First-principles data

crystal & symmetry & case & functional & result \\
\hline
(11$\bar{2}$0)-oriented rhombohedral SiGe surface & No. 166 & film thickness: 3.9 Å, termination: H & DFT-LDA & conduction band minimum below the vacuum level 3.08 eV \\
TiSi & - & (010) film, about 13 Å thick, with Ta for the outermost Ti & optB88-vdW & calculated energy gap 0.00 eV \\